Calculated properties

[optB88-vdW//r2SCAN+rVV10] β-Si3N4(0001) with 6.0 OH and 6.0 NH per nm², carrying the product of O-H* + Ru(EtCp)2 → O-Ru(EtCp)* + EtCpH, reaction Ru(EtCp)* + H2 → RuH(EtCp)* + H* (with that H on an atom that held the fragment), 1.50 nm² cell (remark: not checked against measurements; includes a rearrangement of the surface; the slab has a lower form): barrier height measured from the adsorbed state = 1.06 eV
[RPBE//r2SCAN+rVV10] H-terminated Si0.75Ge0.25(001)-(2×1) apart from the reaction site, reaction SiHCl3(g) → SiHCl2* + Cl* (dissociative adsorption) at the two atoms of one dimer (bare Si and bare Si), 2.41 nm² cell (remark: r2SCAN+rVV10 missed its lab check on barriers; one random arrangement of the alloy): ΔE‡ (from the adsorbed state) = 0.30 eV, TS energy vs. separated reactants = 0.44 eV, reverse barrier height Eb,rev = 1.94 eV, overall reaction barrier, maximum energy rise from any state to a subsequent state = 0.44 eV
[RPBE//r2SCAN+rVV10] 4H-SiC(000-1) with bilayer-height steps and H termination away from the reaction site, reaction CH3Cl(g) → CH3* + Cl* (dissociative adsorption; CH3 goes to the Si atom and Cl to the C atom) at an atom of a step's edge and the lower terrace's nearest (bare Si and bare C), 2.62 nm² cell (remark: r2SCAN+rVV10 missed its lab check on barriers; a lower path may exist): ΔE‡ (from the adsorbed state) = 0.61 eV, TS energy vs. separated reactants = 0.56 eV, reverse barrier height Eb,rev = 2.11 eV
[rev-vdW-DF2//r2SCAN+rVV10] methylated amorphous SiO2 (a model of SiOCH), with 2.8 Si-CH3 and 1.4 OH per nm², reaction O-H* + Mo(C6H6)2 → O-Mo(C6H6)(C6H6·H)*, 1.45 nm² cell (remark: r2SCAN+rVV10 missed its lab check on barriers; a lower path may exist; one patch of a glass that a learned potential made; the slab may have a lower form): barrier height measured from the adsorbed state = 1.45 eV
[rev-vdW-DF2//r2SCAN+rVV10] uncovered amorphous HfO2 surface, ligand transfer O* + SO2Cl2 → O-SO2Cl* + Cl*, which hands Cl to a top Hf atom (originally bonded to 5 O), 1.19 nm² cell (remark: not checked against measurements; one patch of a glass that a learned potential made; this method's largest rise lies between other states): barrier height measured from the adsorbed state = 0.35 eV, ETS relative to the separated reactants = -0.44 eV, transition-state energy relative to the final state, ETS − EFS = 2.14 eV, overall activation energy, taken as the largest climb from any state to a later one = 0.43 eV
[r2SCAN+rVV10] otherwise clean GaP(001)-2×4 with mixed dimers, reaction CH3* + H* → CH4(g) (recombinative desorption) at the two atoms of one dimer (Ga-CH3 and P-H), 2.36 nm² cell (remark: this method missed its lab check on barriers; a higher saddle may lie on the way; the surface rearranged as it relaxed): reaction barrier = 1.60 eV, reverse activation barrier measured from the adsorbed final state = 1.55 eV
[RPBE//r2SCAN+rVV10] bare Si(001)-2×1 surface, reaction Si3H8(g) → SiH(SiH3)2* + H* (dissociative adsorption) at the two atoms of one dimer (bare Ge and bare Ge), 2.36 nm² cell (remark: r2SCAN+rVV10 missed its lab check on barriers): ΔE‡ (from the adsorbed state) = 0.47 eV, TS energy vs. separated reactants = 0.68 eV, reverse barrier height Eb,rev = 1.47 eV, overall reaction barrier, maximum energy rise from any state to a subsequent state = 0.68 eV
[optB88-vdW//r2SCAN+rVV10] bare copper(100), reaction Hf(NEtMe)4 → C12H31HfN4* + H* (by C-H scission; Hf(NEtMe)4 = tetrakis(ethylmethylamido)hafnium), 1.01 nm² cell (remark: r2SCAN+rVV10 missed its lab check on barriers; crowded by its periodic images): barrier height measured from the adsorbed state = 1.08 eV, apparent activation energy relative to the separated reactants = -0.74 eV
[ωB97M-V//r2SCAN+rVV10] amorphous Ta2O5 with 4.7 OH per nm², carrying the product of O-H* + Ru(dmbd)(CO)3 → O-Ru(CO)3(dmbd·H)*, reaction Ru(CO)3(dmbd·H)* + H2 → RuH(CO)3* + dmbd·H2, 1.27 nm² cell (remark: not checked against measurements; a higher saddle may lie on the way; one patch of a glass that a learned potential made; the precursor's own reaction is doubtful; the slab has a lower form): barrier height measured from the adsorbed state = 0.76 eV, apparent activation energy relative to the separated reactants = 0.63 eV
[rev-vdW-DF2//r2SCAN+rVV10] otherwise H-saturated Si(001)(2×1), reaction SiH3Cl(g) → SiH2Cl* + H* (dissociative adsorption) at the two atoms of one dimer (bare Si and bare Si), 2.36 nm² cell (remark: r2SCAN+rVV10 missed its lab check on barriers): ΔE‡ (from the adsorbed state) = 0.10 eV, TS energy vs. separated reactants = -0.28 eV, reverse barrier height Eb,rev = 1.95 eV
[rev-vdW-DF2//r2SCAN+rVV10] bare tungsten(110), reaction phenol → C6H5O* + H* (by C-H scission), 1.13 nm² cell (remark: r2SCAN+rVV10 missed its lab check on barriers): barrier height measured from the adsorbed state = 0.87 eV, apparent activation energy relative to the separated reactants = -1.80 eV
[RPBE//r2SCAN+rVV10] clean (0001) surface of Ru, reaction MoF6 → MoF5* + F* (dissociative adsorption), 1.01 nm² cell (remark: r2SCAN+rVV10 missed its lab check on barriers; a barrierless path may exist): ΔE‡ (from the adsorbed state) = 0.04 eV, TS energy vs. separated reactants = 0.26 eV, reverse barrier height Eb,rev = 0.50 eV, overall reaction barrier, maximum energy rise from any state to a subsequent state = 0.26 eV
[HSE06-D3(BJ)//r2SCAN+rVV10] AlN(0001) with 0.75 ML OH and 0.25 ML H2O on the top-layer Al sites, etch step *Al + *OH + HF(g) + HF(g) → *Al-F + HF(g) + H2O(g) (HF turning OH into H2O, with a second HF as the proton's relay), 1.00 nm² cell (remark: not checked against measurements; a higher saddle may lie on the way; other bonds change too; the polar slab has an unscreened field; the saddle covers only a later part of the step; the surface is metastable, as it has a lower form): barrier height ΔE‡ above the adsorbed pre-reaction complex = 0.72 eV, ETS (relative to separated reactants) = -0.84 eV, overall activation energy (maximum energy rise from any state to any later state, desorption included) = 1.19 eV
[rev-vdW-DF2//r2SCAN+rVV10] monoclinic ZrO2(-111), hydroxylated (4.5 bridging OH per nm²), reaction Ru(chd)(CO)3 → Ru(chd)(CO)2* + CO (Ru(chd)(CO)3 = tricarbonyl(1,3-cyclohexadiene)ruthenium), 1.33 nm² cell (remark: r2SCAN+rVV10 missed its lab check on barriers): barrier height measured from the adsorbed state = 1.32 eV, apparent activation energy relative to the separated reactants = 0.66 eV
[rev-vdW-DF2//r2SCAN+rVV10] Ge(110) surface covered with adsorbed hydrogen, reaction GeH2(g) + H* → GeH3* (insertion in a surface bond) at a surface Ge atom, 1.36 nm² cell (remark: not checked against measurements): ΔE‡ (from the adsorbed state) = 0.08 eV, TS energy vs. separated reactants = -0.84 eV, reverse barrier height Eb,rev = 1.21 eV
[ωB97M-V//r2SCAN+rVV10] a-Al2O3 (7.2 OH/nm²), reaction Hacac → acac* + H* (by O-H scission; Hacac = acetylacetone (enol)), 1.11 nm² cell (remark: r2SCAN+rVV10 missed its lab check on barriers; a lower path may exist; one patch of a glass that a learned potential made; the slab has a lower form): barrier height measured from the adsorbed state = 1.13 eV, apparent activation energy relative to the separated reactants = -0.37 eV
[optB88-vdW//r2SCAN+rVV10] bare molybdenum(110), reaction BuPO3H2 → C4H10O3P* + H* (by C-H scission; BuPO3H2 = butylphosphonic acid), 1.12 nm² cell (remark: r2SCAN+rVV10 missed its lab check on barriers): barrier height measured from the adsorbed state = 0.84 eV, apparent activation energy relative to the separated reactants = -1.01 eV
[rev-vdW-DF2//r2SCAN+rVV10] amorphous-state HfF4, ligand transfer F* + AlCl(CH3)2 → Cl* + AlF(CH3)2, which hands Cl to a top Hf atom (originally bonded to 6 F), 1.39 nm² cell (remark: r2SCAN+rVV10 missed its lab check on barriers; a barrierless path may exist; a ligand has nearly transferred in the adsorbed state; a lower path may exist; much of the barrier may be the way back from a partly reacted state; one site of one small amorphous model): barrier height measured from the adsorbed state = 0.90 eV, overall energy barrier, desorption included (largest energy rise from any state to any later state) = 1.52 eV
[RPBE//r2SCAN+rVV10] TiN(100) (clean surface), reaction Mo(MeCp)(CO)2(NO) → Mo(MeCp)(CO)(NO)* + CO* (Mo(MeCp)(CO)2(NO) = dicarbonyl(methylcyclopentadienyl)(nitrosyl)molybdenum), 1.16 nm² cell (remark: r2SCAN+rVV10 missed its lab check on barriers): barrier height measured from the adsorbed state = 1.29 eV, apparent activation energy relative to the separated reactants = 0.89 eV
[r2SCAN+rVV10] bare cubic TaN(100), distorted, etch step HCl(g) → Cl (on 1 Ta) + H (on 1 N) (HCl splitting its H-Cl bond, starting over Ta and N), 1.54 nm² cell (remark: not checked against measurements; no saddle was found; the ideal slab's distortion is peculiar to this cell): activation energy referenced to the starting configuration of the path = 0.00 eV
[optB88-vdW//r2SCAN+rVV10] bare WC(0001), ending in W, reaction aniline → NHPh* + H* (by N-H scission), 0.88 nm² cell (remark: r2SCAN+rVV10 missed its lab check on barriers): barrier height measured from the adsorbed state = 0.94 eV, apparent activation energy relative to the separated reactants = -1.98 eV